Calculated properties

crystal  space group  functional  remark  result
InGa3Sb4  Amm2  PET-OMAD-S+D3(BJ) (machine-learned potential)  -  frequency of the lowest Γ-point optical mode (negative values denote imaginary frequencies) 26.60 cm⁻¹; κl,avg (300 K) 10.20 W m⁻¹ K⁻¹; isotopically pure lattice thermal conductivity κ_pure at room temperature, averaged over x, y and z 10.30 W m⁻¹ K⁻¹
KAuS  Cmcm  GW (G0W0 from r2SCAN)  -  theoretical direct gap Eg,dir 3.551 eV
AlGa2PAs2  I-4m2  r2SCAN  doubtful  effective mass of electrons 0.33 m_0
ZnSn5  Cmmm  r2SCAN  doubtful: it relaxed to a cell whose proportions differ from the given one's by over 8%  theoretical energy gap 0.0 eV